Ti6Ga2C (space group P-62m, hexagonal), substitutional Ta on the Ti site (14-fold site), substitution level 1/18; LDA (remark: doubtful: it includes the strain energy of another functional's geometry); substitution energy E_sub: 0.33 eV
ZrMoZn4 (space group F-43m), Nb substituting for Mo, 1 in 4; PET-OMat-S (machine-learned potential); substitution energy E_sub: -0.23 eV
Ti2TlC MAX phase, substitutional Si on the C site, substitution level 1/8; HSE06 (remark: doubtful: it includes the strain energy of another functional's geometry); substitution energy E_sub: 3.18 eV
Ca2PdAu3In2 (space group P3m1, trigonal), substitutional Na on the Ca site (14-fold site), substitution level 1/8; r2SCAN; substitution energy E_sub: 1.48 eV
CaSiO3-walstromite, substitutional Na on the Ca site (site 3 of 3), substitution level 1/6; BLYP (remark: doubtful: it includes the strain energy of another functional's geometry); substitution energy E_sub: 4.86 eV
Hf4Pt3Au (space group Pm, monoclinic), substitutional Ni on the Au site, substitution level 1/4; PBEsol; substitution energy E_sub: 0.08 eV
MgYCu2 (space group Fm-3m, cubic), substitutional La on the Y site, substitution level 1/8; r2SCAN; substitution energy E_sub: 0.32 eV
6R-TaS2, substitutional Pd on the Ta site (site 1 of 2), substitution level 1/8; rev-vdW-DF2 (remark: doubtful: it includes the strain energy of another functional's geometry); substitution energy E_sub: 3.15 eV
ScCuSe2 (space group P2/m), Te substituting for Se (next to 2 Cu and 3 Sc), 1 in 16; PBEsol; substitution energy E_sub: 0.89 eV
Cs2ZnP2Se6 (space group P-1), As substituting for Se (site 1 of 6), 1 in 24; MACE-MPA-0+D3(BJ) (machine-learned potential); substitution energy E_sub: 1.26 eV
δ′-NbN (space group P6_3/mmc, hexagonal), substitutional Hf on the Nb site, substitution level 1/18; r2SCAN (remark: doubtful); substitution energy E_sub: -0.99 eV
MgY3Ag4 (space group P4/mmm, tetragonal), substitutional In on the Ag site, substitution level 1/16; r2SCAN+SOC (remark: doubtful: it includes the strain energy of another functional's geometry); substitution energy E_sub: -0.61 eV